{"formula": "Sc3Ni2Ga", "sg": "#123", "case": "manganese replacing nickel (Mn_{Ni}), sublattice concentration 1/8", "xc": "TM", "density of states within about 0.4 eV of the Fermi level [states/eV per atom]": 0.664}
{"formula": "CuCdGaS3", "sg": "#8", "case": "(010) facet, 7.7 Å thick film", "xc": "HSE12s", "electron affinity [eV]": 3.6}
{"formula": "MgTl2MnF6", "sg": "#225", "case": "chlorine replacing fluorine (Cl_{F}), sublattice concentration 1/18", "xc": "HSE06", "substitution energy [eV]": 2.6}
{"formula": "bct Sn", "sg": "I4/mmm", "case": "(001) surface, 16.9 Å film", "xc": "WC", "work function [eV]": 4.0, "experiment": "Sn (hexagonal): work function = 4.38 eV (photoelectric effect)"}
{"formula": "SrNbIr", "sg": "#129", "case": "hafnium replacing niobium (Hf_{Nb}), sublattice concentration 1/8", "xc": "r2SCAN", "lattice constant a [Å]": 4.568, "lattice constant c [Å]": 7.355, "mean distance from the doped site to its 4 nearest neighbours [Å]": 2.640, "change in volume per atom [%]": 0.417}
{"formula": "MoPt3Cu2", "sg": "P4/mmm", "xc": "SevenNet-0 (machine-learned potential)", "remark": "without LO-TO splitting", "highest zone-center phonon [cm-1]": 192}
{"formula": "Zr6Ga2Al", "case": "thin film exposing the (10-10) face, about 13 Å thick, orientation given in the ordered crystal's axes, with indium in place of the outermost gallium", "xc": "LDA", "work function [eV]": 4.2}
{"formula": "K3BiO4", "sg": "#2", "case": "(110) facet, 7.6 Å thick film", "xc": "PBEsol", "mean distance to the nearest neighbour [Å]": 2.239, "distance between the film's outermost nuclei [Å]": 6.727, "shortest distance between two atoms [Å]": 2.004}
{"formula": "C49-TiSi2", "case": "gallium replacing silicon (Ga_{Si}) (12-fold site), sublattice concentration 1/36", "xc": "r²SCAN+SOC", "density of states within about 0.4 eV of the Fermi level [states/eV per atom]": 0.257}
{"formula": "CrIr", "sg": "#187", "xc": "PET-OMat-S (machine-learned potential)", "formation energy [eV/atom]": -0.1}
{"formula": "Ca3Ag6Sn4Si2", "sg": "#12", "xc": "vdW-DF", "density of states within about 0.4 eV of the Fermi level [states/eV per atom]": 0.337}
{"formula": "Ni5SiSe2", "case": "neutral Ni-on-Se antisite in a sheet, 32-atom cell", "xc": "r2SCAN", "remark": "doubtful", "work function [eV]": 4.4}
{"formula": "CuSbF6", "sg": "#225", "case": "neutral copper-on-antimony antisite (Cu_{Sb}), 32-atom simulation cell, with respect to the elemental phases", "xc": "SevenNet-l3i5 (machine-learned potential)", "formation energy [eV]": 4.8}
{"formula": "SnGeTe2", "sg": "Cm", "case": "neutral Sn-on-Ge antisite (site 3 of 4), 48-atom cell", "xc": "HSE06", "theoretical widest gap near the Fermi level [eV]": 0.442, "theoretical gap between filled and empty levels [eV]": 0.442}
{"formula": "Zr6CN", "sg": "#163", "case": "neutral vacancy on the nitrogen sublattice (V_{N}), 32-atom supercell", "xc": "PBEsol", "density of states within about 0.4 eV of the Fermi level [states/eV per atom]": 0.939}
{"formula": "Ca3Pd2Ga3Ge", "sg": "#189", "case": "(10-10) facet, 12.6 Å thick film", "xc": "LDA", "remark": "doubtful: it includes the strain energy of another functional's geometry", "surface energy [J/m2]": 1.2}
{"formula": "Co2AlGe2", "case": "(0001) film, about 9 Å thick (on the ordered crystal's own axes), with Sn for the outermost Ge", "xc": "PBEsol", "density of states within about 0.2 eV of the Fermi level [states/eV per atom]": 0.676}
{"formula": "MgIn2ZnSn2", "sg": "#72", "xc": "r2SCAN", "formation energy [eV/atom]": 0.0}
{"formula": "Tl2MnGeCl6", "sg": "#148", "case": "(10-10) facet, 8.3 Å thick film", "xc": "PBEsol", "remark": "not the ground state", "magnetic moment [μB/atom]": 0.5}
{"formula": "Sc3InN4", "sg": "#65", "case": "neutral vacancy on the nitrogen sublattice (V_{N}) (site 1 of 4), 32-atom supercell", "xc": "r²SCAN+D3(BJ)", "theoretical widest gap near the Fermi level [eV]": 0.747, "theoretical gap between filled and empty levels [eV]": 0.000}
{"formula": "Pb4Cd2Te5Se", "sg": "C2/m", "xc": "PET-MAD-S 1.6 (machine-learned potential)", "elastic Debye temperature [K]": 162.4}
{"formula": "LaPtAuAl5", "sg": "Imm2", "xc": "TM", "density of states within about 0.2 eV of the Fermi level [states/eV per atom]": 0.306}
{"formula": "Rb2ReI6", "sg": "#225", "case": "(111) facet, 6.5 Å thick film", "xc": "HSE12", "remark": "not the ground state", "theoretical band gap [eV]": 2.7}
{"formula": "TaMn2S6", "sg": "#12", "xc": "rVV10", "formation energy [eV/atom]": -0.9}